Simulation summary

| formula | space group | case | method | remark | result |
|---|---|---|---|---|---|
| MnRhNiGa | No. 216 | - | MACE-MPA-0 (machine-learned potential) | - | V/N 13.3 Å^3/atom |
| Cs2Mo3As3 | No. 187 | Ge(As) defect (site 2 of 2), 1 in 12 | r2SCAN meta-GGA | - | lattice constant a 10.85 Å; c lattice constant 4.455 Å; ⟨d⟩ from the doped site to its 4 NNs 2.646 Å; per-atom volume change ΔV/V0 0.242 % |
| Y2CuTe | P21/m | - | r2SCAN meta-GGA | - | average DOS within approximately ±0.4 eV of the Fermi level 0.652 states/eV per atom |
| Ga2Al2S2Te3Se | No. 1 | - | r2SCAN meta-GGA | - | heat of formation -0.70 eV per atom |
| MnFe2Ni | No. 99 | - | MEAM (force field) | - | arithmetic mean of the Voigt and Reuss shear moduli 51.91 GPa; VRH Young's modulus 141.0 GPa; elastic stiffness c11 267.8 GPa; elastic stiffness c12 87.61 GPa; elastic stiffness c13 140.5 GPa; elastic stiffness c33 213.1 GPa |
| Sc3GeS2 | No. 164 | Co(Ge) defect, 1 in 4 | DFT-LDA | doubtful: it includes the strain energy of another functional's geometry | ΔE_sub 1.91 eV |
| Heusler TiCo2Sn | Fm-3m | (110) surface, 8.5 Å film | DFT (PBEsol) | doubtful | electron spin polarization in an energy window around EF 4.98 % |
| Ca8Rh | Fm-3m | (111) surface, 6.4 Å film | HISS | doubtful | average DOS within approximately ±0.2 eV of the Fermi level 0.705 states/eV per atom |